DFT results

RPBE on r2SCAN geometries run on Au-for-Ta substitution in amorphous Ta₄N, averaged over the different sites (remark: not checked against measurements; a learned potential made the glass; some hops differ from the host atom's; only 2 sites gave a value; sites were chosen for an easy hop of the host's atom) finished: binding energy to a neighboring Ta vacancy (positive = attractive) = 0.03 eV, E_a(vacancy hop) − E_a(Ta self-hop), from barrier difference minus vacancy binding = 0.15 eV